bare tetragonal SrTiO3(001), TiO2-ended, recoil ejection of O from the surface, kick along the outward normal to the O atom, which has 2 O-Sr and 2 O-Ti bonds to the surface and is outermost, 1.21 nm² cell at 0 K, one trajectory after a recoil of 10.23 eV by r2SCAN molecular dynamics => ΔE_pot(t = 4.9 fs) 0.63 eV, ΔE_pot(t = 10.1 fs) 2.36 eV, ΔE_pot(t = 15.01 fs) 4.15 eV, ΔE_pot(t = 22.09 fs) 5.68 eV, ΔE_pot(t = 30.63 fs) 6.53 eV, ΔE_pot(t = 41.09 fs) 7.26 eV
Br-terminated Si(100)-(2×1) (one Br per dimer atom), one impact of a neutral 25 eV Xe atom, incident along the surface normal, aim point 0.1 Å from the topmost Si, trajectory 0.77 Å from Br (2.1 Å above the top) and 0.10 Å from a top Si, T = 0 K, depth measured down from the topmost host atom (negative above) by r2SCAN molecular dynamics (remark: one trajectory, not a mean) => ΔE_pot(t = 675.3 fs) 9.57 eV
non-crystalline HfO2 bearing 6.7 OH nm⁻², then with F in place of OH at 6.7 nm⁻², recoil ejection of HfF from the surface, one trajectory at a recoil energy of 25.7 eV, collective outward-normal kick to HfF including bridging ligands, 4 Hf-O, 2 Hf-F and 1 F-Hf surface bonds, Hf 3.49 Å below the highest atom, 1.19 nm² cell, 0 K by r2SCAN molecular dynamics (remark: a learned potential made the glass) => ΔE_pot(t = 98.5 fs) 10.09 eV, ΔE_pot(t = 118.93 fs) 11.77 eV, ΔE_pot(t = 139.96 fs) 12.24 eV, ΔE_pot(t = 161.51 fs) 13.35 eV, ΔE_pot(t = 185.34 fs) 15.00 eV, ΔE_pot(t = 208.08 fs) 16.31 eV
bare TiN(100) modified by 3:1 Cl-for-N replacement (2.8/nm²), recoil ejection of TiCl2 from the surface, single trajectory, E_recoil = 11.29 eV, TiCl2 with its bridging ligands kicked collectively along the outward normal, 3 Ti–N + 5 Cl–Ti bonds to the surface, Ti depth 2.69 Å below the top atom, cell area 0.71 nm², 0 K by r2SCAN molecular dynamics => ΔE_pot(t = 13.69 fs) 1.85 eV, ΔE_pot(t = 27.9 fs) 3.96 eV, ΔE_pot(t = 43.75 fs) 5.05 eV, ΔE_pot(t = 60.03 fs) 5.77 eV, ΔE_pot(t = 84.21 fs) 6.27 eV, ΔE_pot(t = 108.21 fs) 6.52 eV